DFT results

Li7Ti10Ni10Al11 (space group P-4m2)
functional: r2SCAN
ρ: 4.63 g/cm^3
decomposition energy ΔEd (compound minus competing phases): 27 meV per atom
cohesive energy Ec: 4.27 eV per atom
DOS at the Fermi level: 0.03 per eV per atom

Y2NiFeO6 (space group P21/c)
functional: r2SCAN+U
computed smallest direct band-gap energy Eg,dir: 0.80 eV